Calculated properties

compound & space group & system & method & remark & result \\
\hline
electron-impact ion-pair formation from gas-phase CoHCl giving CoH⁺ and Cl⁻ & - & - & PBE0-D3(BJ)//ωB97X-D3(BJ) & not checked against measurements & thermochemical threshold energy at 0 K 8.47 eV \\
exit-channel complex of the gas-phase CH₃CH₂SH + Si(OCH₃)(OSiH₃)₃ → Si(OH)(OSiH₃)₃ + CH₃CH₂SCH₃ reaction & - & singlet; second reactant: a molecular model of a methoxy group; surface modeled: silica & PW6B95-D3(BJ)//ωB97X-D3(BJ) & not checked against measurements & enthalpy at 298 K relative to the separated reactants -78.0 kJ/mol \\
SiH3(NEt2) adsorbed on bare monoclinic HfO2(-111) & - & coverage 0.76 per nm², intact & r2SCAN+rVV10 & - & net Bader charge on the adsorbate 0.19 e; vacuum level shift on adsorption -0.33 eV \\
clean (100)-oriented TiN surface & - & reaction RuO4 → RuO3* + O* at a full inhibitor layer of pyridine (bound by pyridine → C5H4N* + ½ H2; 4.5 per nm²), 1.78 nm² cell & r2SCAN+rVV10 & not checked against measurements; from a constrained structure, not a true saddle; its electronic state is in doubt & transition-state energy (relative to the separated reactants) -4.55 eV; shift of the transition-state energy by the inhibitor (inhibited less uninhibited surface, each at its best site) 2.44 eV \\
hydroxylated wurtzite ZnO(0001), with 5.6 bridging OH per nm² & - & band of the O-H stretch of OH bonded to Mo and Zn (one mode per cell) at the reacting site after the step O-H* + MoO2Cl2 → O-MoO2Cl* + HCl, 1.1 nm² cell & DFT-PBEsol & the slab has an unscreened polarization field; the product may have lower forms & mean length of the stretching bonds 0.976 Å \\
LiIrIn₂ & #225 & - & DFT-r2SCAN & not checked against measurements & share of the projected density of states at the Fermi level (Li s orbitals) 1 %; share of the projected density of states at the Fermi level (Li p orbitals) 1 %; share of the projected density of states at the Fermi level (Ir s orbitals) 2 %; share of the projected density of states at the Fermi level (Ir p orbitals) 3 %; share of the projected density of states at the Fermi level (Ir d orbitals) 38 %; share of the projected density of states at the Fermi level (In s orbitals) 5 % \\
clean (0001) facet of Ru & - & reaction Hf(NMe2)4 → C8H23HfN4* + H* (by C-H scission; Hf(NMe2)4 = tetrakis(dimethylamido)hafnium) at a full inhibitor layer of thiophene (bound by thiophene → C4H4S*; 2.5 per nm²), less one molecule per cell,, 1.57 nm² cell, gas at 10 Pa & transition-state theory on optB88-vdW//r2SCAN+rVV10 & not checked against measurements; assumes that the H is carried off; with estimated vibrations & log10 of the net rate per site in s⁻¹, ignoring competing reactions (150 °C) 4.0; log10 of the net rate per site in s⁻¹, ignoring competing reactions (250 °C) 2.4; log10 of the net rate per site in s⁻¹, ignoring competing reactions (350 °C) 1.0 \\
RhIn3 & P42/mnm & r2SCAN structure & r2SCAN + spin-orbit coupling & - & ballistic conductance per area (across the (001) plane) 0.210 ×10¹⁵ S/m²; ballistic conductance per area (across the (100) plane) 0.168 ×10¹⁵ S/m²; ballistic conductance per area (across the (110) plane) 0.160 ×10¹⁵ S/m²; ballistic conductance per area (across the (101) plane) 0.184 ×10¹⁵ S/m²; ballistic conductance per area (across the (111) plane) 0.179 ×10¹⁵ S/m² \\
cubic gallium arsenide & - & C in an interstitial position, charge +1, spin 1/2, about C2v symmetry, nucleus: C with 1 Ga at 1.90 Å and 2 As at 1.92 Å, part of the defect and with the most spin & r2SCAN on HSE06 geometries & in a test radical the isotropic part was over 25% off the all-electron value & isotropic ¹³C hyperfine coupling a 172 MHz; axial ¹³C hyperfine coupling b (A∥ = a + 2b) 63.2 MHz \\
gaseous SnH2Me⁻ & - & singlet, anion of: dihydrido(methyl)tin & ωB97X-D3(BJ) & - & Hirshfeld charge on the Sn atom -0.28 e; Hirshfeld charge on each lone H on the central Sn -0.20 e; Hirshfeld charge on the methyl ligand -0.33 e \\
zinc-blende gallium phosphide & #216 & Sb substitutional on Ga, charge +2, no free-carrier scattering, 1e20 defects/cm³ & r2SCAN + T-matrix and Boltzmann transport & this method missed its lab check on dopants that give free carriers & lattice thermal conductivity at 300 K (with only the defect's mass change) 56.8 W/(m K) \\
gas-phase reaction Ta(O)Et3 → Ta(O)HEt2 + C2H4 & - & - & CCSD(T)//ωB97M-V & not checked against measurements; the saddle lies below the separated products & activation enthalpy at 298 K (one step) 115.0 kJ/mol \\
iridium & #225 & freestanding 1.78-nm-thick (111)-oriented thin film, 8 atomic layers, with 7.8 F atoms/nm² adsorbed in an ordered layer on the top face & DFT-r2SCAN & not checked against measurements & adsorption energy per F atom (against ½ F2, negative if bound, without zero-point energy) -2.47 eV \\
dissociation of adsorbed CH₂CCHCCH₂ into adsorbed CH₂CCHCCH and H on Mo(111) & - & - & non-spin-polarized r2SCAN+rVV10//rev-vdW-DF2 & the same calculation in rev-vdW-DF2 missed its lab check; these minima needn't be the lowest & forward barrier from the local minimum just before the transition state 0.122 eV; reverse barrier from the local minimum just after the transition state 0.298 eV \\
titanium monosilicide & #62 & suspended 0.55 nm diameter [001]-oriented nanowire, 8 atoms per repeat, as Ti4Si4 & RPBE on rescaled r2SCAN geometries & not checked against measurements & excess energy over the bulk crystal (0 K) 1.179 eV/atom; excess energy per nominal surface area (0 K) 1.72 J/m² \\
O interstitial in amorphous Ga-Zn-O (Ga:Zn = 2:1) & - & at a site where it rests at charge 0 as a peroxide ion, with O bonded to Ga at 1.89 Å, Zn at 2.22 Å, and O bonded to Ga at 1.86 Å, Zn at 2.05 Å, Fermi level at the conduction band minimum, against ½O2 & DFT-r2SCAN & a learned potential made the glass; not checked against measurements, and a related check on crystals missed; one site in one model & formation energy (charge 0) 0.92 eV; formation energy (charge -2) -1.99 eV \\
interstitial O in amorphous In-Zn oxide (In:Zn = 1:1) & - & at a site where it rests at charge 0 as a peroxide ion, with O bonded to Zn at 2.08 Å, In at 2.18 Å, and O bonded to Zn at 1.96 Å, In at 2.19 Å, Zn at 2.36 Å & DD-PBE0 & a learned potential made the glass; not checked against measurements, and a related check on crystals missed; a single hole may be bound too weakly; one site in one model & effective correlation energy U -0.94 eV \\
gas-phase dissociative ionization e⁻ + ZnMe(SH) → Zn(SH)⁺ + CH3 + 2 e⁻ & - & - & r2SCAN-D4//ωB97X-D3(BJ) & not checked against measurements & thermochemical threshold energy at 0 K 11.27 eV \\
CH2CHCHC adsorbed on Si-terminated ZrSi2(021) (axes c < a < b) & - & - & r2SCAN+rVV10//rev-vdW-DF2 & the same calculation in rev-vdW-DF2 missed its lab check & formation energy (against CH4(g) and H2(g)) 4.17 eV \\
MgO:Be (rock salt, 2 Be_Mg in 16 f.u.) & - & one quasi-random cell, (001) film clamped to the lattice of TiN, space group P1, pseudocubic axes a ≤ b, single domain at 0 K and fixed strain & r2SCAN+rVV10 with PBEsol's Born charges and ε∞ & not checked against measurements; r2SCAN+rVV10 missed a lab check of how strain shifts anatase's soft mode; r2SCAN+rVV10 misses the rise in permittivity seen in real (Be,Mg)O films & polarization induced by 1 MV/cm (normal to the film, in the softer sense) 0.68 μC/cm²; energy density stored at 1 MV/cm (normal to the film, in the softer sense) 0.34 J/cm³ \\
BF2 adsorbed on Rh(111) & - & - & rev-vdW-DF2 & - & shortest bond from adsorbate B to surface Rh 2.04 Å; F-B bond length within the adsorbate 1.34 Å \\
gas-phase silyl group transfer between RhCl(CO)₂ and SiH₄ producing Rh(SiH₃)(CO)₂ and HCl & - & - & CCSD(T)//ωB97X-D3(BJ) & not checked against measurements; the saddle lies below the separated products; its basis overbinds saddles with such heavy atoms, so the barrier is probably too low & activation enthalpy at 298 K (from separated reactants, singlet path) 4.9 kJ/mol \\
low-density amorphous InGaZnO₄ (5.24 g/cm³) & - & O atom (bonded to 1 In, 2 Ga and 1 Zn; 3.64 Å from the defect) at an O vacancy (charge +2; the missing O was bonded to 2 In and 1 Zn; nearest metals In at 2.0 Å, In at 2.1 Å, Zn at 2.3 Å, Ga at 3.1 Å and Zn at 3.2 Å) & DFT-r2SCAN & such values missed their lab check; a learned potential made the glass; includes a lasting rearrangement of the glass & quadrupole coupling C_Q of ¹⁷O 4.91 MHz; field-gradient asymmetry η 0.15 \\
gaseous SiMe3(NHSiMe3) & - & name: hexamethyldisilazane (HMDS) & ωB97M-V//ωB97X-D3(BJ) & - & N 2p share of the orbital emptied by vertical ionization 64 %; C 2p share of the orbital emptied by vertical ionization 27 %; root-mean-square radius of the orbital emptied by vertical ionization 1.9 Å \\